## GaBAl6N4As4 in #1
DFT-HSE06 results
remark: doubtful: it includes the strain energy of another functional's geometry
mixing enthalpy with respect to Cm GaAl3N2As2 and Cm BAl3N2As2: -0.492 meV/atom